Within LAK on r²SCAN geometries, an O atom (bonded to 1 In and 2 Ga; 3.54 Å from the defect) at interstitial H (charge -1; as a hydroxyl; nearest metals Ga at 2.4 Å, Zn at 2.8 Å, In at 2.9 Å, Ga at 3.0 Å and Ga at 3.2 Å) in a-InGaZnO4 at a low density of 5.24 g/cm³ (remark: such values missed their lab check; a learned potential made the glass; it may ionize in a larger cell; metals trap two of the electrons, and in HSE06 such forms are almost never as stable as charge +1; includes a lasting rearrangement of the glass) is found to have a C_Q (e²qQ/h) of ¹⁷O of 5.01 MHz.